Computed values

Task: estimate the hybrid DFT (HSE06) result for Cd4 Ge1 O8 Si1 (P2/m, #10).
Answer: electron band mass 0.23 m₀